DFT results

HSE06 hybrid DFT run on BN in F-43m, cubic, hydrogen interstitial neighboring an oxygen-for-nitrogen substitution, charge +1, spin 1/2, about C3v symmetry, nucleus: B with 4 N at 1.54 to 1.57 Å, 3.32 Å from the atom with the most spin, mean of 3 alike (remark: this charge is never the stable one; in a test radical the isotropic part was over 25% off the all-electron value) finished: principal ¹¹B hyperfine value (smallest in size) = 12.3 MHz, principal ¹¹B hyperfine value (middle in size) = 13.1 MHz, principal ¹¹B hyperfine value (largest in size) = 18.4 MHz, core-polarization part of the isotropic ¹¹B hyperfine coupling = -1.02 MHz